* Ba2MgUO6 in Fm-3m, +3% biaxial strain in the (111) plane, other dimensions held: PBEsol total (electronic + ionic) dielectric constant 33.6
* 21H-SiC in P3m1, -3% biaxial strain in the (0001) plane: PBEsol total (electronic + ionic) dielectric constant 10.4 [measured: unstrained SiC (phase not stated): static permittivity = 9.6 (300 K)]
* LaCN2Cl in P2_1/m, (001)-plane biaxial strain: -1.2%: PBEsol total (electronic + ionic) dielectric constant 13.2
* Ba2UZnO6 in Fm-3m: PBEsol total (electronic + ionic) dielectric constant 24.7
* CdAl2Te4 (cadmium aluminum telluride) in P-42m: PBEsol total (electronic + ionic) dielectric constant 11.0
* MgZnS2 (magnesium zinc sulfide) in P-4m2, (001)-plane biaxial strain: -0.75%: PBEsol total (electronic + ionic) dielectric constant 7.8
* CsY2TlTe4 (cesium yttrium thallium telluride) in P-6m2: SG4 total (electronic + ionic) dielectric constant 15.9
* Zn4S3Te in Pm: r2SCAN total (electronic + ionic) dielectric constant 9.3